Simulation summary

formula, symmetry, method, ΔHf [eV atom⁻¹]
Cd4SSe3, Cm, PBEsol, -0.6